{"compound": "Mo3Co4Sn2", "space_group": "P-3m1", "system": "+2.25% shear strain between [1-100] and [0001]", "method": "WC", "calculated band gap [eV]": 0.00}
{"compound": "Al4CO4", "space_group": "Cmc21", "method": "DFT-HSE06", "calculated band gap [eV]": 5.22}
{"compound": "Zn2BeSeTe2", "space_group": "Imm2", "method": "revPBE0", "calculated band gap [eV]": 3.19}
{"compound": "CdSnAs2", "space_group": "Cm", "method": "DFT-PBEsol", "remark": "doubtful: it relaxed to a cell whose proportions differ from the given one's by over 8%", "calculated band gap [eV]": 0.00, "observed": "CdSnAs2 (chalcopyrite, I-42d): band gap 0.26 eV (0 K)"}
{"compound": "CrNb3TiN5", "space_group": "Imm2", "method": "DFT-r2SCAN", "calculated band gap [eV]": 0.00}
{"compound": "Ga2Pt4ZrMg", "space_group": "Amm2", "method": "WC", "calculated band gap [eV]": 0.00}
{"compound": "C4H6N6O3", "space_group": "C2/c", "method": "mBEEF", "calculated band gap [eV]": 2.47}
{"compound": "SnNi2AuIn2", "space_group": "Cmmm", "method": "OFR2", "calculated band gap [eV]": 0.00}
{"compound": "ZrSn2S3Te3", "space_group": "P3m1", "method": "HSE12", "calculated band gap [eV]": 0.00}
{"compound": "BiAuSr", "space_group": "P63/mmc", "system": "keeping the CaAuBi lattice", "method": "TASK", "calculated band gap [eV]": 0.00}
{"compound": "Ga2In2B4AsP7", "space_group": "P1", "system": "P1 configuration, 32% heteroatomic pairs", "method": "GW (G₀W₀@HSE06)", "remark": "doubtful: a label or description may not fit the structure that was computed", "calculated band gap [eV]": 1.12}
{"compound": "InGa2B2Bi5", "space_group": "R3m", "method": "SCAN+rVV10", "calculated band gap [eV]": 0.00}
{"compound": "Ba4O3", "space_group": "R-3m", "system": "under 2 GPa", "method": "DFT-r2SCAN", "calculated band gap [eV]": 0.00}
{"compound": "SnIn2MgN4", "space_group": "I-42m", "system": "keeping the MgIn2GeN4 lattice", "method": "DFT (LDA)", "calculated band gap [eV]": 0.58}
{"compound": "Ge5Si3C6", "space_group": "Cm", "system": "(001) in-plane biaxial strain of +2%", "method": "DFT (LDA)", "calculated band gap [eV]": 0.00}
{"compound": "BiSr2TlO5", "space_group": "Immm", "method": "WC", "calculated band gap [eV]": 1.62}
{"compound": "ZnSc2GdN", "space_group": "P4/mmm", "method": "HISS", "calculated band gap [eV]": 0.00}
{"compound": "V2NbTaC3", "space_group": "R3m", "method": "HSE12s", "calculated band gap [eV]": 0.00}
{"compound": "CdHgSeTe", "space_group": "P3m1", "system": "+1.2% [1-100] uniaxial strain", "method": "DFT-r2SCAN", "calculated band gap [eV]": 0.00}
{"compound": "Li2HfZr3N6", "space_group": "Cm", "system": "at 4 GPa", "method": "DFT-HSE06", "calculated band gap [eV]": 2.77}
{"compound": "MnCo4Al2In", "space_group": "Pmmm", "method": "DFT-HSE06", "calculated band gap [eV]": 0.00}
{"compound": "TaPb2ScO6", "space_group": "P4/mmm", "system": "under 16 GPa", "method": "DFT (LDA)", "calculated band gap [eV]": 1.75}
{"compound": "C10H6Cl2N2S2", "space_group": "P-1", "method": "DD-r2SCANH", "calculated band gap [eV]": 4.47}
{"compound": "HfTiZrS3Se3", "space_group": "R3", "method": "SCAN0", "calculated band gap [eV]": 1.89}